With r2SCAN+rVV10, we obtain for the etch step (*Ge)2(*GeH)SiH + H2O2(g) → (*Ge)2SiH(OH) + *GeH(OH) (H2O2 breaking the Si-Ge dimer bond; Ge in place of three of the site's Si neighbours) on Si(100) 2×1 with both atoms of every dimer bearing one H (1.18 nm² cell) a length of the new Si-O bond in the product of 1.62 Å and a length of the new Ge-O bond in the product of 1.83 Å.

Calculations on the reaction O-H* + SiHCl3 → O-SiHCl2* + HCl on methylated a-SiO2 slab modeling SiOCH, bearing 2.8 Si-CH3 groups and 1.4 OH groups per nm² (1.45 nm² cell) with r2SCAN+rVV10 (remark: one patch of a glass that a learned potential made; the slab may have a lower form) yield a length of the new Si-O bond in the product of 1.61 Å.